Simulation summary

* CsK2Ho(PO4)2 (space group P-3m1): G₀W₀@r²SCAN, before the exciton (remark: 4f levels left out) computed band gap by G0W0, before the exciton 8.22 eV
* As2LuNi2 (space group I4/mmm, No. 139): r2SCAN meta-GGA magnetic moment 0.00 μB per atom
* Ba4Br10Pb (space group Immm, No. 71): r²SCAN+rVV10 volume 36.5 Å³ per atom
* In2MgPo4 (space group Imma, No. 74): r²SCAN+rVV10 volume 35.5 Å³ per atom
* (N3S4)(Br3) (space group P21/m): r²SCAN+D4 density 2.67 g/cm³, energy above competing phases 347 meV/atom
* Ba2CuLaSe4 (space group Cmc21, No. 36): r²SCAN+rVV10 computed band gap 1.32 eV
* Ba4Mo13N7O14 (space group P4/mmm, No. 123): a learned potential, at 300 K with vibrations, on a structure that the potential relaxed and DFT didn't volume at 300 K with vibrations by a learned potential 12.33 Å³ per atom
* SmZn4As4 (space group P-3m1): r2SCAN meta-GGA density 6.05 g/cm³, energy above competing phases 30 meV/atom, states at Fermi level 0.23 per eV per atom